Simulation summary

With r2SCAN, we obtain for KTlS [P3m1] a hole mass (harmonic mean over directions) of 1.145 m_e.